Calculated properties

r²SCAN predicts that B on Al's site next to Be on Al's site in wurtzite AlN (space group P63mc) (charge -1, atom: Be with 4 N at 1.79 to 1.98 Å, part of the defect) has a ground-state Bader charge of Be of 1.70 e.